TiRh4In3 in I4/mmm by r²SCAN, from the Fermi surface => average plasma frequency ω_p 3.90 eV